Calculations on AlN:Zn,Zr (8.33 and 8.33 cat%, respectively), layered hexagonal structure with the layers fixed flat (clamped to the wurtzite phase's (0001) plane at +1% biaxial strain, one quasi-random Al40Zn4Zr4N48 cell) with r2SCAN+rVV10 yield a mean atomic charge of Al from Bader analysis of 2.52 e, a mean atomic charge of Zn from Bader analysis of 1.12 e, a mean atomic charge of Zr from Bader analysis of 2.30 e and a mean atomic charge of N from Bader analysis of -2.39 e.